Simulation summary

HoP5 [P21/m] | hybrid DFT (HSE06) | undoped conductivity over relaxation time (best conducting, 300 K) 4.5e-06 ×10¹⁸ per Ω m s | undoped conductivity over relaxation time (best conducting, 600 K) 0.0084 ×10¹⁸ per Ω m s | undoped conductivity over relaxation time (best conducting, 900 K) 0.14 ×10¹⁸ per Ω m s | undoped conductivity over relaxation time (second, 300 K) 3.1e-06 ×10¹⁸ per Ω m s | undoped conductivity over relaxation time (second, 600 K) 0.0054 ×10¹⁸ per Ω m s | undoped conductivity over relaxation time (second, 900 K) 0.083 ×10¹⁸ per Ω m s
zinc orthotitanate [P4$_3$22] | DFT (r2SCAN) (remark: signs depend on the cell's orientation) | electrons' part of the Pockels coefficient (r41) 0.00 pm/V
germanium monotelluride [Pmmn] | r2SCAN+rVV10 (remark: has imaginary modes; without LO-TO splitting) | highest zone-center phonon frequency 109 cm-1; vs lab value: GeTe (rhombohedral, R3m): highest zone-centre phonon 122 cm⁻¹ (A1 mode, Raman)
mullite-type Fe$_4$Bi$_2$O$_9$ | r2SCAN+U | calculated band gap 2.60 eV; vs lab value: optical gap 2.13 eV (mullite-type, powder, direct transition, calcined above 873 K, diffuse reflectance)
ScBi$_3$Se$_6$ [P2$_1$/m], electrons | HSE06+SOC | Seebeck coefficient at 600 K (doping 1e+18 per cm³) -500 μV/K | Seebeck coefficient at 600 K (doping 1e+19 per cm³) -357 μV/K | Seebeck coefficient at 600 K (doping 1e+20 per cm³) -168 μV/K | Seebeck coefficient at 600 K (doping 1e+21 per cm³) -8 μV/K
Ge$_2$Sb$_2$Se$_5$ [P$\bar{3}$m1], holes | HSE06+SOC | Seebeck coefficient at 900 K (doping 1e+18 per cm³) -25 μV/K | Seebeck coefficient at 900 K (doping 1e+19 per cm³) -21 μV/K | Seebeck coefficient at 900 K (doping 1e+20 per cm³) 12 μV/K | Seebeck coefficient at 900 K (doping 1e+21 per cm³) 36 μV/K
La3Ga5SiO14 [P3], holes | HSE06+SOC (remark: The holes are so heavy that they may hop rather than move in bands, which the calculation assumes) | Seebeck coefficient at 600 K (doping 1e+18 per cm³) 813 μV/K | Seebeck coefficient at 600 K (doping 1e+19 per cm³) 615 μV/K | Seebeck coefficient at 600 K (doping 1e+20 per cm³) 416 μV/K | Seebeck coefficient at 600 K (doping 1e+21 per cm³) 218 μV/K
Ag6Mo2O7ClF3 [P3m1], electrons | r2SCAN+SOC | Seebeck coefficient at 900 K (doping 1e+18 per cm³) -621 μV/K | Seebeck coefficient at 900 K (doping 1e+19 per cm³) -423 μV/K | Seebeck coefficient at 900 K (doping 1e+20 per cm³) -231 μV/K | Seebeck coefficient at 900 K (doping 1e+21 per cm³) -71 μV/K